AgCdTeI (P3m1)
functional: r²SCAN+rVV10
crystallographic density Dx: 5.67 g/cm^3
E_compound − E_competing phases: 50 meV per atom
cohesive energy Ec: 2.49 eV/atom

Zr6Ti12O (R-3m)
functional: DFT (r2SCAN)
crystallographic density Dx: 5.37 g/cm^3
E_compound − E_competing phases: 70 meV per atom
cohesive energy Ec: 5.16 eV/atom
D(EF): 0.88 per eV per atom

SbTeS (C2/m)
functional: optB86b-vdW
crystallographic density Dx: 5.35 g/cm^3
D(EF): 0.232 per eV per atom

Ba2PtSiO6 (R-3m)
functional: DFT (r2SCAN)
crystallographic density Dx: 7.62 g/cm^3
E_compound − E_competing phases: 171 meV per atom
cohesive energy Ec: 5.47 eV/atom

AlSiNSeF2 (C2)
functional: r²SCAN+rVV10
crystallographic density Dx: 3.46 g/cm^3
E_compound − E_competing phases: 99 meV per atom
cohesive energy Ec: 5.20 eV/atom

MoNi3As3 (Pbam)
functional: DFT (r2SCAN)
crystallographic density Dx: 8.26 g/cm^3
E_compound − E_competing phases: 38 meV per atom
cohesive energy Ec: 4.30 eV/atom
D(EF): 0.39 per eV per atom

InVO4 (P-1)
functional: DFT (r2SCAN)
crystallographic density Dx: 5.70 g/cm^3
cohesive energy Ec: 5.28 eV/atom
observed: InVO4 (phase not stated): density 4.61 g/cm³ (crystalline phase)

Li3PO4 (P-43n)
functional: DFT (r2SCAN)
crystallographic density Dx: 2.54 g/cm^3
E_compound − E_competing phases: 116 meV per atom
cohesive energy Ec: 4.91 eV/atom
observed: Li3PO4 (β, Pmn21): density 2.471 g/cm³ (powder, X-ray density, XRD Rietveld refinement)